Calculated properties

* rhombohedral Sc3GaO6 (R-3), bands: hse06, direction: fastest, kelvin: 300, field: 300, length: 50, deformation: 0.5: ensemble Monte Carlo (on r2SCAN's valleys corrected by HSE06, with an input set by hand) (remark: with an input chosen by hand, with couplings borrowed from higher states) drift velocity of electrons in an electric field of 300 kV/cm 0.24 10⁷ cm/s, average energy per electron in an electric field of 300 kV/cm 0.052 eV, transient electron drift velocity averaged over the initial 50 nm at 300 kV/cm 0.237 10⁷ cm/s, electron mobility parallel to the electric field (Monte Carlo) 13 cm2/V·s
* rhombohedral MgZnO2 (R-3m), bands: hse06, direction: fastest, kelvin: 300, field: 300, length: 50: ensemble Monte Carlo (on r2SCAN's valleys corrected by HSE06) drift velocity of electrons in an electric field of 300 kV/cm 1.87 10⁷ cm/s, average energy per electron in an electric field of 300 kV/cm 0.104 eV, transient electron drift velocity averaged over the initial 50 nm at 300 kV/cm 1.79 10⁷ cm/s, electron mobility parallel to the electric field (Monte Carlo) 240 cm2/V·s